Computed values

Task: estimate the r²SCAN+D3(BJ) result for C₆H₆In₂F₂O₄ (P1̄, No. 2) (under 2 GPa).
Answer: longest C bond length in the first coordination shell 1.395 angstrom and dilatation ΔV/V -7.235 %

Q: What does HSE06+D3 give for C₄H₁₂Si (Pnma, No. 62) (under 4 GPa)?
A: The longest C bond length in the first coordination shell is 1.088 angstrom and the dilatation ΔV/V is -21.91 %.

Q: What does DFT-HSE06 give for C1 Ge1 Si1 Sn1 (I2₁2₁2₁, No. 24) (-1% uniaxial strain parallel to [010])?
A: The longest C bond length in the first coordination shell is 1.931 angstrom and the mean strain normal to the load axis is 0.291 %.

Q: What does HSE06+D3 give for C₁₃H₁₀N₄Te₅ (C2, No. 5) (biaxially strained by -0.75% in the (010) plane)?
A: The longest C bond length in the first coordination shell is 1.416 angstrom.

Task: estimate the HSE06+D3 result for C₁₈H₁₂F₄ (P1̄, No. 2) (+1% uniaxial strain parallel to [010]).
Answer: longest C bond length in the first coordination shell 1.449 angstrom and mean strain normal to the load axis -0.349 %

Q: What does DFT-r2SCAN give for ZrNbCN (Pmma) (-0.5% biaxial strain in the (001) plane)?
A: The longest C bond length in the first coordination shell is 2.311 angstrom and the out-of-plane strain normal to (001) is 0.280 %.

Q: What does HSE06+D3 give for C₂₀H₁₆ (P1̄, No. 2) (under 4.5 GPa)?
A: The longest C bond length in the first coordination shell is 1.494 angstrom and the dilatation ΔV/V is -17.54 %.

Q: What does HSE06+D3 give for CBr3F3Ge (C2/m) (at 3 GPa)?
A: The longest C bond length in the first coordination shell is 1.349 angstrom and the dilatation ΔV/V is -21.73 %.

Q: What does DFT-r2SCAN give for C3 N2 Ti6 (C2/m, No. 12) (biaxially strained by -3% in the (010) plane)?
A: The longest C bond length in the first coordination shell is 2.171 angstrom and the out-of-plane strain normal to (010) is 1.683 %.

Task: estimate the HSE06+D3 result for C₁₀H₉BrClNO₂ (P2₁, No. 4) (under 2 GPa).
Answer: longest C bond length in the first coordination shell 1.495 angstrom and dilatation ΔV/V -9.855 %

Q: What does HSE06+D3 give for C₆H₄ClNO₂ (P1̄, No. 2)?
A: The longest C bond length in the first coordination shell is 1.474 angstrom.

Q: What does HSE06+D3 give for C2H6Se6 (P21/c) (-0.5% uniaxial strain along [010])?
A: The longest C bond length in the first coordination shell is 1.461 angstrom and the mean strain normal to the load axis is 0.280 %.

Task: estimate the HSE06+D3 result for monoclinic benzene (C₆H₆) (biaxially strained by +1.5% in the (001) plane).
Answer: longest C bond length in the first coordination shell 1.083 angstrom and out-of-plane strain normal to (001) -1.718 %

Task: estimate the rVV10 result for C20H12N4NiS8 (P-1) (at 2 GPa).
Answer: longest C bond length in the first coordination shell 1.501 angstrom and dilatation ΔV/V -9.441 %

Q: What does r²SCAN+D3(BJ) give for C4 N5 Se3 (P1̄, No. 2) (biaxially strained by -2% in the (001) plane)?
A: The longest C bond length in the first coordination shell is 1.464 angstrom and the out-of-plane strain normal to (001) is 1.192 %.

Task: estimate the rVV10 result for C4H2N10O7 (Pc) (at 1.5 GPa).
Answer: longest C bond length in the first coordination shell 1.448 angstrom and dilatation ΔV/V -6.602 %